First-principles data

Ac4N2O2BrCl (C222) by DFT (LDA) (remark: doubtful: the cell and its end members may not have kept one structure) -> enthalpy of mixing ΔH_mix from the I-4m2 end members Ac2NOBr and Ac2NOCl 1.561 meV per atom